Computed values

bare (110) face of tungsten, reaction [C5H4N]* + Mo(cht)(CO)3 → [C5H4N]Mo(cht)(CO)2* + CO (Mo(cht)(CO)3 = tricarbonyl(cycloheptatriene)molybdenum) at a full inhibitor layer of pyridine (bound by pyridine → C5H4N* + ½ H2; 4.7 per nm²), 1.48 nm² cell, gas at 10 Pa | transition-state theory on r2SCAN+rVV10 (remark: not checked against measurements; a higher saddle may lie on the way; a spectator ligand has slipped on or left its metal; an unconfirmed saddle; with estimated vibrations) | log10 of the net turnover frequency in s⁻¹ at 150 °C, neglecting competing reactions: -26.7 | log10 of the net turnover frequency in s⁻¹ at 250 °C, neglecting competing reactions: -22.5 | log10 of the net turnover frequency in s⁻¹ at 350 °C, neglecting competing reactions: -19.6
disordered RuO2 on Ru(0001) with an OH density of 3.8 nm⁻² (ruthenium native-oxide model), reaction C2H3O2* → C2H3O* + O* at a full inhibitor layer of acetic acid (bound by AcOH + OH* → C2H3O2* + H2O; 3.8 per nm²), 1.57 nm² cell | r2SCAN+rVV10 (remark: one patch of a glass that a learned potential made) | C–O separation at the saddle point for the bond that breaks: 1.92 Å | lower bound on the saddle-point imaginary frequency: 276 1/cm
bare (111) face of copper, reaction Ru(tmm)(CO)3 → Ru(CO)3* + tmm* (Ru(tmm)(CO)3 = tricarbonyl(trimethylenemethane)ruthenium), 0.88 nm² cell | RPBE//r2SCAN+rVV10 (remark: r2SCAN+rVV10 missed its lab check on barriers; a lower, reacted state exists; crowded by its periodic images; the saddle covers only part of the step; the saddle may be that of another motion) | activation barrier from the adsorbed state: 0.20 eV
fully OH-covered 4H-SiC(0001) with one OH on each top Si site, reaction O-H* + Hf(MeCp)2Me(OMe) → O-Hf(MeCp)2(OMe)* + CH4 (Hf(MeCp)2Me(OMe) = methoxo(methyl)bis(methylcyclopentadienyl)hafnium), 0.98 nm² cell, gas at 10 Pa | transition-state theory on rev-vdW-DF2//r2SCAN+rVV10 (remark: this method missed its lab check on sticking probabilities; on the hexagonally stacked one of this polytype's two terraces; the saddle may be that of another motion) | k_B T² d ln k/dT for the reaction from the adsorbed state at 250 °C: 1.19 eV | log k (base 10, k in s⁻¹) for the surface reaction from the adsorbed state at 250 °C: -1.1 | log10 of the backward rate constant (s⁻¹) at 250 °C: -3.8 | log10 of the reactive sticking probability at 250 °C: -14.2
a-HfO2/O-MoH(C5H5)2* with 6.7 OH nm⁻², formed via O-H* + MoCp2H2 → O-MoH(C5H5)2* + H2, reaction MoH(C5H5)2* + H2 → MoH2(C5H5)* + CpH, 1.19 nm² cell, gas at 10 Pa | transition-state theory on r2SCAN+rVV10 (remark: not checked against measurements; a lower path may exist; one patch of a glass that a learned potential made; the reference surface relaxed to a lower form; with estimated vibrations) | log10(A / s⁻¹) for the reaction from the adsorbed state at 250 °C: 12.5 | log k (base 10, k in s⁻¹) for the surface reaction from the adsorbed state at 250 °C: -4.3
a-Al2O3 surface covered with fluorine at 7.2 atoms/nm², reaction MoCl5 → MoCl4* + Cl*, 1.11 nm² cell | rev-vdW-DF2//r2SCAN+rVV10 (remark: r2SCAN+rVV10 missed its lab check on barriers; includes a rearrangement of the surface; one patch of a glass that a learned potential made; the adsorbed molecule has a nearly broken bond; the saddle may be that of another motion; the slab has a lower form) | activation barrier from the adsorbed state: 1.35 eV
bare TiN(100), reaction MoCl5 → MoCl5* (between the inhibitors) at a full inhibitor layer of benzenethiol (bound by PhSH → C6H5S* + ½ H2; 2.8 per nm²), 1.78 nm² cell | optB88-vdW//r2SCAN+rVV10 (remark: not checked against measurements; a lower path may exist; the inhibitors move aside, over an unknown barrier; the top may be a constrained point on the way into the layer) | transition-state energy referenced to the reactants at infinite separation: -0.81 eV | activation barrier from the adsorbed state: 1.97 eV
bare Mo(110) versus amorphous Si2N2O with 1.7 NH2, 3.4 OH and 3.4 NH per nm², initial uptake of bis(ethylbenzene)molybdenum with no inhibitor, precursor at 10 Pa | transition-state theory on optB88-vdW//r2SCAN+rVV10 (no better than guessing on published processes) (remark: r2SCAN+rVV10 missed its lab check on sticking probabilities; first steps on ideal surfaces, not a film's selectivity; one patch of a glass that a learned potential made; the limits are for a further step that takes 1 s or no time; the slab has a lower form; this approach missed its lab check on selectivity; uptake on Mo(110) may be too high; uptake on Si2N2O is rough) | lower limit of log10 of the uptake-rate ratio Mo(110)/Si2N2O at 150 °C: 8.5 | lower limit of log10 of the uptake-rate ratio Mo(110)/Si2N2O at 250 °C: 8.1 | lower limit of log10 of the uptake-rate ratio Mo(110)/Si2N2O at 350 °C: 7.7 | upper bound on log10 of the uptake-rate ratio, Mo(110) to Si2N2O, at 150 °C: 14.4 | upper bound on log10 of the uptake-rate ratio, Mo(110) to Si2N2O, at 250 °C: 15.2 | upper bound on log10 of the uptake-rate ratio, Mo(110) to Si2N2O, at 350 °C: 15.8
hydroxylated (0001) face of hexagonal wurtzite ZnO with OH in bridging positions at 5.6 groups per nm², HfCl4 adsorbed on a full inhibitor layer of aniline (bound by aniline + OH* → C6H6N* + H2O; 4.9 per nm²), 1.44 nm² cell | r2SCAN+rVV10 (remark: not checked against measurements; the polar slab has an unscreened field) | adsorption energy of the intact molecule, negative when bound: -0.44 eV
amorphous WO3 with an OH density of 4.1 nm⁻², as a model of native W oxide, MoO2Cl2 adsorbed on a full inhibitor layer of trimethoxy(propyl)silane (bound by Si(nPr)(OMe)3 + H* → SiC5H13O2* + CH4O; 2.0 per nm²), 1.46 nm² cell, gas at 10 Pa | transition-state theory on r2SCAN+rVV10 (remark: not checked against measurements; one patch of a glass that a learned potential made; with estimated vibrations) | log10(equilibrium coverage) of the molecularly adsorbed species at 400 °C, as a fraction of sites and with reactions neglected: -8.6
amorphous Si3N4 with 4.3 NH2 and 4.3 NH per nm², H2O adsorbed on a full inhibitor layer of butanoic acid (bound by nPrCOOH + NH2* → C4H7O2* + NH3; 4.3 per nm²), 1.16 nm² cell, gas at 10 Pa | transition-state theory on optB88-vdW//r2SCAN+rVV10 (remark: r2SCAN+rVV10 missed its lab check on layers' densities and losses; one patch of a glass that a learned potential made; the slab has a lower form) | log10(equilibrium coverage) of the molecularly adsorbed species at 250 °C, as a fraction of sites and with reactions neglected: -6.2
amorphous SiO2 with 4.1 OH per nm², MoO2Cl2 adsorbed on a full inhibitor layer of phenylphosphonic acid (bound by PhPO3H2 + OH* → PC6H6O3* + H2O; 3.4 per nm²), 1.45 nm² cell | rev-vdW-DF2//r2SCAN+rVV10 (remark: not checked against measurements; one patch of a glass that a learned potential made; the slab has a lower form) | adsorption energy of the intact molecule, negative when bound: -0.91 eV
Si(100)-(2×1), with one OH and one H on each dimer, and every OH on the same side of the row, (cyclopentadienyl)tris(dimethylamido)hafnium adsorbed, 1.18 nm² cell | r2SCAN+rVV10 (remark: not checked against measurements) | adsorption energy of the intact molecule, negative when bound: -0.99 eV
hydroxylated monoclinic ZrO2(-111), with 4.5 bridging OH per nm², carrying the product of O-H* + Mo(MeCp)(CO)2(NO) → O-Mo(CO)2(NO)* + MeCpH, reaction Mo(CO)2(NO)* + H2 → MoH(CO)2(NO)* + H* (with that H on an atom that held the fragment), 1.33 nm² cell, gas at 10 Pa | transition-state theory on HSE06-D3(BJ)//r2SCAN+rVV10 (remark: not checked against measurements; the product can fall back, so it assumes a further step that takes 1 s; the reference surface relaxed to a lower form) | log10 of the net turnover frequency in s⁻¹ at 150 °C, neglecting competing reactions: -2.0 | log10 of the net turnover frequency in s⁻¹ at 250 °C, neglecting competing reactions: -1.3 | log10 of the net turnover frequency in s⁻¹ at 350 °C, neglecting competing reactions: -2.4 | log10 of the net turnover frequency in s⁻¹ at 450 °C, neglecting competing reactions: -3.5
amorphous TiO2 with 4.1 OH per nm², carrying the product of O-H* + RuCp2 → O-Ru(C5H5)* + CpH, reaction Ru(C5H5)* + H2 → RuH(C5H5)* + H* (with that H on an atom that held the fragment), 1.46 nm² cell | rev-vdW-DF2//r2SCAN+rVV10 (remark: not checked against measurements; a lower path may exist; one patch of a glass that a learned potential made) | transition-state energy referenced to the reactants at infinite separation: 0.69 eV
bare (110) face of molybdenum, reaction Mo(CO)6 → Mo(CO)6* (between the inhibitors) at a full inhibitor layer of 2,2,6,6-tetramethyl-3,5-heptanedione (enol) (bound by Hthd → C11H19O2* + ½ H2; 1.3 per nm²), 1.54 nm² cell, gas at 10 Pa | transition-state theory on optB88-vdW//r2SCAN+rVV10 (remark: not checked against measurements; from a constrained structure, not a true saddle; the top may be a constrained point on the way into the layer; with estimated vibrations) | log10 of the net turnover frequency in s⁻¹ at 150 °C, neglecting competing reactions: 3.0 | log10 of the net turnover frequency in s⁻¹ at 250 °C, neglecting competing reactions: 1.8 | log10 of the net turnover frequency in s⁻¹ at 350 °C, neglecting competing reactions: 1.0